Simulation summary

DFT (r2SCAN) predicts that PtAlSi in Cmce has an incompressibility of 170 GPa.

hybrid DFT (HSE06) gives MgHgO2 in R-3m a computed minimum direct energy gap of 3.68 eV and a computed band gap including spin-orbit coupling of 3.10 eV.

hybrid DFT (HSE06) predicts that Cu3POSe3 in Cm has a computed minimum direct energy gap of 1.74 eV, a computed band gap including spin-orbit coupling of 1.39 eV, a mass density of 5.09 g/cm3 and a decomposition energy ΔEd (compound minus competing phases) of 95 meV/atom.

r2SCAN+rVV10 predicts that ordered K1.5Na0.5Mg3SnO6 in C2/m has a total magnetic moment per atom of 0.0 μB per atom.